Formula; System; Theory; WBI_min(W–F); Highest Wiberg bond index (WBI) between W and F; Tungsten–oxo Wiberg bond order (WBO); Wiberg index W_W–OH
[WOF4(OH)]− in water; octahedral structure, 2S + 1 = 1; ωB97M-V/SMD//B3LYP-D4 with no outer waters; 0.45; 0.64; 1.78; 0.93